First-principles data

ZrF4 (P2/c) by GLLB-SC (remark: doubtful) => hole mass (harmonic mean over directions) 1.408 m_e